Simulation summary

α-cristobalite SiO$_{2}$(101) surface with 4.9 single silanol groups per nm², band of the bend of OH bonded to Si (mixed with the Si-O stretch of OH bonded to Si; motion of the slab's own bonds; the 2nd highest in wavenumber of 3 such; one mode per cell) at the reacting site before the step Hf-O-H* + TiCl4 → Hf-O-TiCl3* + HCl (earlier: HfCl4 binds at O-H and loses Cl as HCl, then H2O replaces the grafted group's Cl with OH, releasing HCl (three times)), cell area 1.6 nm²
functional: r²SCAN+rVV10
remark: such values missed their lab check in r2SCAN+rVV10
ω$_{harm}$: 987 cm⁻¹